Simulation summary

| Formula | Symmetry | Functional | Remark | Energy relative to the composition-weighted average of Ca2ZnNBi and Ca2ZnNSb in their P21/m forms [meV atom⁻¹] |
|---|---|---|---|---|
| Ca4Zn2N2BiSb | No. 6 | rev-vdW-DF2 | doubtful: it includes the strain energy of another functional's geometry | 1.359 |